formula & space group & system & functional & remark & result \\
\hline
cubic Mo & Im$\bar{3}$m, cubic & large single-layer 2D island on the (110) terrace, unreconstructed, Wulff shape at 0 K from the step along [1-11], the step along [001] and the step along [1-10] & RPBE on rescaled PBEsol geometries & the same calculation in r2SCAN+rVV10 missed its lab check & island aspect ratio (maximum width/minimum width) 1.36; island perimeter fraction of [1$\bar{1}$1]-oriented steps 75 %; island perimeter fraction of [001]-oriented steps 15 %; island perimeter fraction of [1$\bar{1}$0]-oriented steps 10 % \\
cubic NiAl & Pm$\bar{3}$m, cubic & large single-layer 2D island on the (110) terrace, unreconstructed, Wulff shape at 0 K from the step along [1-10], the step along [1-11] and the step along [001] & LDA on rescaled PBEsol geometries & the same calculation in r2SCAN+rVV10 missed its lab check & island aspect ratio (maximum width/minimum width) 1.53; island perimeter fraction of [1$\bar{1}$0]-oriented steps 45 %; island perimeter fraction of [1$\bar{1}$1]-oriented steps 1 %; island perimeter fraction of [001]-oriented steps 53 % \\
cubic TiN & Fm$\bar{3}$m, cubic & large single-layer 2D island on the (100) terrace, unreconstructed, Wulff shape at 0 K from the step along [010] and the step along [011] & RPBE on rescaled PBEsol geometries & the same calculation in r2SCAN+rVV10 missed its lab check & island aspect ratio (maximum width/minimum width) 1.41; island perimeter fraction of [010]-oriented steps 100 %; island perimeter fraction of [011]-oriented steps 0.0 % \\
cubic Cu & Fm$\bar{3}$m, cubic & large single-layer 2D island on the (111) terrace, unreconstructed, Wulff shape at 0 K from the A step (close-packed, with a square microfacet), the B step (close-packed, with a triangular microfacet) and the open step along [11-2] & LDA on rescaled PBEsol geometries & the same calculation in r2SCAN+rVV10 missed its lab check & island aspect ratio (maximum width/minimum width) 1.15; fraction of the island perimeter made up of A steps 45 %; relative contribution of B-type edges to the island circumference 52 %; total length of open steps running along [11$\bar{2}$], normalised to the island perimeter 3 % \\
cubic Ta & Im$\bar{3}$m, cubic & large single-layer 2D island on the (110) terrace, unreconstructed, Wulff shape at 0 K from the step along [1-10], the step along [1-11] and the step along [001] & LDA on rescaled PBEsol geometries & the same calculation in r2SCAN+rVV10 missed its lab check & island aspect ratio (maximum width/minimum width) 1.33; island perimeter fraction of [1$\bar{1}$0]-oriented steps 11 %; island perimeter fraction of [1$\bar{1}$1]-oriented steps 49 %; island perimeter fraction of [001]-oriented steps 39 % \\
Al$_{3}$Sc & - & large single-layer 2D island on the (111) terrace, L12 structure, unreconstructed, Wulff shape at 0 K from the A step (close-packed, with a square microfacet), the B step (close-packed, with a triangular microfacet) and the open step along [11-2] & GGA-PBEsol & the same calculation in r2SCAN+rVV10 missed its lab check & island aspect ratio (maximum width/minimum width) 1.15; fraction of the island perimeter made up of A steps 66 %; relative contribution of B-type edges to the island circumference 34 %; total length of open steps running along [11$\bar{2}$], normalised to the island perimeter 0.0 % \\
cubic Al & Fm$\bar{3}$m, cubic & large single-layer 2D island on the (100) terrace, unreconstructed, Wulff shape at 0 K from the step along [010] and the step along [011] & r2SCAN+rVV10 on rescaled PBEsol geometries & this method missed its lab check; not converged with the slab's thickness or the k-mesh & island aspect ratio (maximum width/minimum width) 1.30; island perimeter fraction of [010]-oriented steps 13 %; island perimeter fraction of [011]-oriented steps 87 % \\
cubic Rh & Fm$\bar{3}$m, cubic & large single-layer 2D island on the (111) terrace, unreconstructed, Wulff shape at 0 K from the A step (close-packed, with a square microfacet), the B step (close-packed, with a triangular microfacet) and the open step along [11-2] & LDA on rescaled PBEsol geometries & the same calculation in r2SCAN+rVV10 missed its lab check & island aspect ratio (maximum width/minimum width) 1.15; fraction of the island perimeter made up of A steps 44 %; relative contribution of B-type edges to the island circumference 55 %; total length of open steps running along [11$\bar{2}$], normalised to the island perimeter 1 % \\